the reaction RuOF4* → RuOF3* + F* on Ru(0001) precovered with 11.8 Si per nm², 1.02 nm² cell; rev-vdW-DF2 (remark: the layer has a lower arrangement that the search missed; the surface itself rearranges; further bonds break past the saddle); breaking Ru-F bond distance at the TS 2.36 Å; ν_imag of the transition state (magnitude, slab frozen) 251 cm^-1; net Bader charge of the adsorbate at the transition state -3.56 e; ZPE correction to the forward barrier -0.03 eV